r²SCAN+rVV10 run on polar o-phase (Pca21) Hf0.5Zr0.5O2(001) with RuAl(110) top and bottom contacts shorted together, 8 cation planes thick, ordered alloy, CsCl-type RuAl strained to fit the film, abrupt single-domain model, polarization counted from cubic fluorite, with 1/2 O removed and 1/2 F added for each outermost cation at its top interface, polarized toward the top interface, at the interface that the polarization points toward (remark: not checked against measurements; the film reconstructed here) finished: greatest height of the film's O beyond its outermost cations = 0.63 Å